DFT results

formula & space group & method & valence-band separation E$_{v1}$ − E$_{v2}$ within the VBM spin channel [eV] \\
\hline
Ag1 Ba2 O6 U1 & No. 12 & r2SCAN meta-GGA & 0.38 \\
Gd1 Li1 S2 & No. 141 & r2SCAN meta-GGA & 0.00 \\